baddeleyite-type HfO2, Y_Hf-Mg_Hf associate by r2SCAN → metastable (−1/−2) defect level above the top of the valence band 0.96 eV, metastable (−2/−3) defect level above the top of the valence band 0.54 eV
orthorhombic CaNb2O4 (space group Pbcm), (010) facet, top layer Ca, then 4 O, from the bulk band edges by HSE06 → electron affinity -0.1 eV
inverse Heusler Fe2CoGe, (110) facet, top layer Fe2CoGe, then Fe2CoGe by r2SCAN → electron work function 4.6 eV
tetragonal Rb3Ta(O2)4 (space group I-42m), (001) facet, top layer a half-occupied layer of Rb, then 2 O by r2SCAN → E_surf 0.3 J/m^2
baddeleyite-type TiO2 (space group P2_1/c), O_i center, in the growth that favours it most by r2SCAN with HSE06 band edges → defect formation energy E^f for a mid-gap Fermi level 3.50 eV
tetragonal LaZn2PN4 (space group I-42m), (100) facet, top layer 2 N, then LaZn2P, from the bulk band edges by r2SCAN → IP 5.8 eV
triclinic C8H7CoNO5 (space group P-1) by HSE06 → calculated energy band gap of an isolated layer 3.90 eV
hexagonal AgAuIn2O4 (space group P-6m2), Va_In center, in equilibrium with the phases into which the crystal would decompose by r2SCAN with HSE06 band edges (remark: further charges may be stable) → formation energy in the -1 charge state with the Fermi level at the valence band maximum 1.97 eV